* manganese disulphide (MnS2), two-dimensional crystal: PBEsol (remark: doubtful: the moment doesn't fit the electron count, so bands are partly filled on this k-mesh) electronic DOS in a window of about ±0.4 eV centered on the Fermi energy 0.404 states/eV per atom, near-EF spin polarization -28.99 %, max. atomic spin moment ms 2.603 μ_B
* Ta4GaAlC2 [P-6m2], B_C center, substituted fraction x = 1/8: r²SCAN+D3(BJ)-ATM+SOC electronic DOS in a window of about ±0.4 eV centered on the Fermi energy 0.306 states/eV per atom